Computed values

r2SCAN meta-GGA predicts that Ir_i in monoclinic HfO2 (P2_1/c, no. 14) (overall spin moment 1 μB when the defect charge is 0, 0 μB when it is -1, metastable arrangement when it is -1) (remark: one charge is never the lowest (negative U); the host also self-traps holes; such energies were too low in their lab check) has a vertical emission energy if radiative (hole capture at charge -1) of 1.88 eV and a vertical photoionization energy (hole release from charge 0) of 4.40 eV.
HSE06 hybrid DFT gives Nb on Ga's site in wurtzite GaN (P63mc) (net spin 0 μB at charge +2 and 1 μB at charge +1) (remark: such energies were too low in their lab check) a vertical emission energy if radiative (electron capture at charge +2) of 0.20 eV, a vertical photoionization energy (electron release from charge +1) of 1.52 eV, a vertical emission energy if radiative (hole capture at charge +1) of 1.69 eV and a vertical photoionization energy (hole release from charge +2) of 3.01 eV.